Calculated properties

Within r2SCAN+rVV10, triclinic ReAgCl<sub>4</sub> (space group P-1) is found to have an average Bader charge of Ag of 0.64 e, an average Bader charge of Re of 1.35 e and an average Bader charge of Cl of -0.50 e.
triclinic C<sub>14</sub>H<sub>15</sub>N<sub>5</sub>O (space group P-1) was studied in r2SCAN+rVV10, where its average Bader charge of C equals 0.39 e, its average Bader charge of H equals 0.09 e, its average Bader charge of O equals -1.23 e and its average Bader charge of N equals -1.10 e.
Within DFT-r2SCAN, tetragonal ordered SrIn<sub>1.5</sub>Ga<sub>2</sub>Al<sub>0.5</sub> (space group P-4m2) is found to have an average Bader charge of Sr of 1.39 e, an average Bader charge of In of -0.28 e, an average Bader charge of Ga of -0.62 e and an average Bader charge of Al of 0.52 e.
orthorhombic AlLa<sub>2</sub>Se (space group Cmcm) was studied in r2SCAN+rVV10, where its average Bader charge of La equals 1.36 e, its average Bader charge of Al equals -1.21 e and its average Bader charge of Se equals -1.52 e.
Within r2SCAN+U, monoclinic MoSc<sub>2</sub>K<sub>3</sub>O<sub>6</sub> (space group C2/m) is found to have an average Bader charge of K of 0.81 e, an average Bader charge of Sc of 2.06 e, an average Bader charge of Mo of 1.86 e and an average Bader charge of O of -1.40 e.
tetragonal PtCo<sub>2</sub> (space group I4/mmm) was studied in DFT-r2SCAN, where its average Bader charge of Co equals 0.27 e and its average Bader charge of Pt equals -0.54 e.
KNaPrTaO5 (space group P4/nmm) was studied in DFT-r2SCAN, where its average Bader charge of K equals 0.86 e, its average Bader charge of Na equals 0.87 e, its average Bader charge of Pr equals 2.25 e, its average Bader charge of Ta equals 2.83 e and its average Bader charge of O equals -1.36 e.
Within DFT-r2SCAN, orthorhombic Au<sub>3</sub>Hf (space group Pmmn) is found to have an average Bader charge of Hf of 1.96 e and an average Bader charge of Au of -0.65 e.
monoclinic Y<sub>4</sub>CTe<sub>2</sub>Se (space group P2/m) was studied in DFT-r2SCAN, where its average Bader charge of Y equals 1.72 e, its average Bader charge of C equals -2.45 e, its average Bader charge of Te equals -1.41 e and its average Bader charge of Se equals -1.60 e.
Within r2SCAN+rVV10, monoclinic silver copper selenide (space group Cm) is found to have an average Bader charge of Ag of 0.22 e, an average Bader charge of Cu of 0.29 e and an average Bader charge of Se of -0.52 e.
Within DFT-r2SCAN, orthorhombic Ga<sub>2</sub>Sr<sub>3</sub>Si<sub>2</sub> (space group Immm) is found to have an average Bader charge of Sr of 1.33 e, an average Bader charge of Ga of -0.57 e and an average Bader charge of Si of -1.42 e.
hexagonal CuPd<sub>4</sub>La (space group P-6m2) was studied in DFT-r2SCAN, where its average Bader charge of La equals 1.69 e, its average Bader charge of Pd equals -0.42 e and its average Bader charge of Cu equals 0.00 e.
Within DFT-r2SCAN, K5Nb(CN)8 (space group I-4) is found to have an average Bader charge of K of 0.88 e, an average Bader charge of Nb of 2.01 e, an average Bader charge of C of 0.71 e and an average Bader charge of N of -1.51 e.
monoclinic SnP<sub>7</sub> (space group P2<sub>1</sub>/c) was studied in DFT-r2SCAN, where its average Bader charge of Sn equals 0.81 e and its average Bader charge of P equals -0.12 e.
orthorhombic Rh<sub>5</sub>Ti<sub>2</sub>As (space group Pbam) was studied in DFT-r2SCAN, where its average Bader charge of Ti equals 1.56 e, its average Bader charge of Rh equals -0.61 e and its average Bader charge of As equals -0.06 e.
hexagonal Ho<sub>5</sub>Sb<sub>3</sub> (space group P6<sub>3</sub>/mcm) was studied in r2SCAN+rVV10, where its average Bader charge of Ho equals 1.16 e and its average Bader charge of Sb equals -1.94 e.
rhombohedral InSc<sub>2</sub>S (space group R3m) was studied in DFT-r2SCAN, where its average Bader charge of Sc equals 1.46 e, its average Bader charge of In equals -1.19 e and its average Bader charge of S equals -1.73 e.
orthorhombic Co<sub>2</sub>Sr<sub>3</sub>Ge<sub>7</sub> (space group Cmmm) was studied in DFT-r2SCAN, where its average Bader charge of Sr equals 1.32 e, its average Bader charge of Co equals -0.35 e and its average Bader charge of Ge equals -0.47 e.
Within DFT-r2SCAN, tetragonal Ti<sub>2</sub>ZrMgN (space group P4/mmm) is found to have an average Bader charge of Mg of 1.43 e, an average Bader charge of Zr of 0.18 e, an average Bader charge of Ti of 0.34 e and an average Bader charge of N of -2.29 e.
CsTlCdF6 (space group Imma) was studied in DFT-r2SCAN, where its average Bader charge of Cs equals 0.95 e, its average Bader charge of Tl equals 1.94 e, its average Bader charge of Cd equals 1.52 e and its average Bader charge of F equals -0.73 e.
Within DFT-r2SCAN, tetragonal Al<sub>3</sub>CuCa (space group I4mm) is found to have an average Bader charge of Ca of 1.36 e, an average Bader charge of Cu of -2.19 e and an average Bader charge of Al of 0.27 e.
orthorhombic Li<sub>2</sub>RbP (space group Pmmn) was studied in DFT-r2SCAN, where its average Bader charge of Rb equals 0.71 e, its average Bader charge of Li equals 0.85 e and its average Bader charge of P equals -2.41 e.
rhombohedral C<sub>8</sub>H<sub>10</sub>CuNS (space group R3) was studied in r2SCAN+rVV10, where its average Bader charge of N equals -1.09 e, its average Bader charge of H equals 0.04 e, its average Bader charge of Cu equals 0.46 e, its average Bader charge of C equals 0.07 e and its average Bader charge of S equals -0.35 e.
Within DFT-r2SCAN, La2MnIr3Si4 (space group P-4m2) is found to have an average Bader charge of La of 1.59 e, an average Bader charge of Mn of 0.50 e, an average Bader charge of Ir of -1.86 e and an average Bader charge of Si of 0.48 e.